monoclinic ZrPtS4 in No. 12; optB88-vdW; formation enthalpy -1.12 eV atom⁻¹
In8Te3Se3S2 in P3m1; optB88-vdW; formation enthalpy -0.48 eV atom⁻¹
nevskite (BiSe); PBE+D3(BJ); formation enthalpy -0.33 eV atom⁻¹; vs measured: formation enthalpy -46.1 kJ/mol (298.15 K)
triclinic Na5Mn6O12 in No. 1; PBE+U; formation enthalpy -2.01 eV atom⁻¹
rhombohedral KCo2O3 in No. 166; PBE+U; formation enthalpy -1.37 eV atom⁻¹
trigonal Cd3Zn3SSe5 in No. 156; PET-OMAD-S (machine-learned potential); formation enthalpy -0.60 eV atom⁻¹
tetragonal BeZn4S5 in No. 119; vdW-DF-cx (remark: doubtful: it includes the strain energy of another functional's geometry); formation enthalpy -0.92 eV atom⁻¹
cubic CuFe2Se4 in No. 227; LDA; formation enthalpy -0.32 eV atom⁻¹
HfNb2O6 in C222; revPBE; formation enthalpy -2.52 eV atom⁻¹
hexagonal RuAg in No. 187; SCAN; formation enthalpy 0.60 eV atom⁻¹
hexagonal SbTaAs2F2 in No. 187; PET-MAD-S 1.6 (machine-learned potential) (remark: doubtful: it includes the strain energy of another functional's geometry); formation enthalpy -0.73 eV atom⁻¹
rhombohedral Al3GaO6 in No. 155, R32 order with 39% unlike pairs; MACE-MPA-0 (machine-learned potential); formation enthalpy -2.86 eV atom⁻¹
rhombohedral Al2NiAg in No. 160; r²SCAN (remark: doubtful: it includes the strain energy of another functional's geometry); formation enthalpy -0.05 eV atom⁻¹
hexagonal LiCdC12 in No. 191; r²SCAN (remark: doubtful: it relaxed to a cell whose proportions differ from the given one's by over 8%); formation enthalpy -0.05 eV atom⁻¹
TiO2-II; LAK (remark: doubtful: it includes the strain energy of another functional's geometry); formation enthalpy -3.37 eV atom⁻¹; vs measured: TiO2 (TiO2 type): formation enthalpy -945 kJ/mol
orthorhombic MgCuSn2H6 in No. 38; GGA-PBEsol (remark: doubtful: it includes the strain energy of another functional's geometry); formation enthalpy 0.23 eV atom⁻¹
orthorhombic Hf2ZrS6 in No. 71; GGA-PBE (remark: doubtful: it includes the strain energy of another functional's geometry); formation enthalpy -1.31 eV atom⁻¹
monoclinic In4PSb2As in No. 6; GGA-PBEsol; formation enthalpy -0.11 eV atom⁻¹
tetragonal GaBiO2Te in No. 107; r²SCAN (remark: doubtful: it includes the strain energy of another functional's geometry); formation enthalpy -0.93 eV atom⁻¹
CaSrTi2O6 in Fm-3m; r²SCAN; formation enthalpy -3.46 eV atom⁻¹
rhombohedral PbSi6C4Ge3 in No. 160; LDA; formation enthalpy 0.16 eV atom⁻¹
Pb6SSe2Te3 in C2/m; GGA-PBE (remark: doubtful: it includes the strain energy of another functional's geometry); formation enthalpy -0.45 eV atom⁻¹
hexagonal Pt4GeSi in No. 187; GGA-PBEsol; formation enthalpy -0.36 eV atom⁻¹
orthorhombic Ta2W3Nb in No. 35; LAK (remark: doubtful: it includes the strain energy of another functional's geometry); formation enthalpy 0.04 eV atom⁻¹